We ran ωB97M-V/C-PCM//B3LYP-D4 on aq. HO2⁻ oxidation of Si(OH)3-GeH3 (Si-Ge bond, cluster model for SiGe) (reactants plus 3 explicit H2O, etchant conc. 1 M, multistep oxidative route) (remark: this method missed its lab check) and found that its relative Gibbs energy of the pre-reactive complex (25 °C, separated reactants as zero) is -26.5 kJ/mol, its G_rel of the 1st TS (forming Si–O bond, 25 °C, zero at separated reactants) is 12.8 kJ/mol, its ΔGIM relative to the sum of the isolated reactants (adduct intermediate, T = 25 °C) is -12.3 kJ/mol, its TS2 free energy at 25 °C referenced to infinitely separated reactants (Ge-O bond making, Si-Ge and O-O bond breaking, H transfer) is 7.3 kJ/mol and its Gibbs free energy of the product complex relative to the separated reactants at 25 °C is -472.8 kJ/mol. We ran HSE on the complex formed by a Zn antisite on the Ga site and a Zn antisite on the Ga site (Zn_Ga–Zn_Ga) in IGZO (InGaZnO4) (space group P2/m, monoclinic) (Ga and Zn ordered in rows, charge 0, spin 1, about C2h symmetry, nucleus: O with 3 Zn at 2.01 to 2.04 Å, with the most spin, mean of 2 alike) and found that its integrated p spin density inside the atomic PAW sphere is 0.670 electrons. When the complex formed by a C-for-O substitution and an interstitial H atom (C_O–H_i) in sapphire (aluminum oxide) (charge +1, atom: O with 1 C at 1.71 Å and 3 Al at 1.84 to 2.04 Å, 1.7 Å from the defect) is calculated with r²SCAN, the QTAIM atomic charge of O in the ground state is -1.37 e and the Bader charge difference Δq of O (defective minus pristine crystal) is 0.30 e. When a Cr-for-B substitution (Cr_B) in c-boron arsenide (neutral charge state, spin moment 3 μB, defect density 1×10²⁰ cm⁻³) is calculated with r2SCAN + T-matrix and Boltzmann transport (remark: this method missed its lab check; leaves out scattering by the defect's spin or reorientation; rough, as an atom is too loosely held to be harmonic), the κL at 200 K is 61.6 W m⁻¹ K⁻¹, the κL at 400 K is 60.8 W m⁻¹ K⁻¹ and the κL at 600 K is 55.7 W m⁻¹ K⁻¹. We ran RPBE on a Ru-for-Ti substitution (Ru_Ti) in rocksalt titanium nitride (remark: not checked against measurements) and found that its relaxation volume is 0.8 Å3, its rate of change of formation energy with (001) in-plane biaxial tensile strain is -19 meV/% and its ∂E_form/∂ε for [100] uniaxial loading with free lateral relaxation, tensile strain positive is -8 meV/%. When one H2 molecule in amorphous Ga2O3 (at one cell's lowest site, centred 2.44 Å from the nearest atom of the undisturbed glass, closest contact H to O 2.29 Å) is calculated with rev-vdW-DF2 on r2SCAN+rVV10 geometries (remark: not checked against measurements; a learned potential made the glass; for the intact gas, which may also react with the glass), the solution energy E_sol (gas-phase reference, negative = bound) is 0.13 eV. When the gas-phase dissociation TiCl(OMe)3⁺ → Ti(OMe)3 + Cl⁺ is calculated with ωB97M-V//ωB97X-D3(BJ) (remark: not checked against measurements), the reaction energy for dissociation at 0 K is 7.77 eV. We ran PBE0-D3(BJ)//ωB97X-D3(BJ) on the gas-phase dissociative ionization e⁻ + Si(iBu)F3 → SiF3⁺ + iBu + 2 e⁻ (remark: not checked against measurements) and found that its thermochemical onset at 0 K is 13.29 eV.